## β-N4Si3 [#176], nearest-neighbor Mg_Si–H_i pair, charge state -1
DFT (r2SCAN) results
Bader charge of one N atom 3.0 Å from the defect center: -2.31 e
Bader charge of one Si atom 3.2 Å from the defect center: 3.09 e
q_Bader(Si) averaged over 2 atoms 3.3 Å from the defect center: 3.08 e
Bader charge of one N atom 3.3 Å from the defect center: -2.31 e
Bader charge of one Si atom 3.4 Å from the defect center: 3.08 e
Bader charge of one Si atom 3.6 Å from the defect center: 3.09 e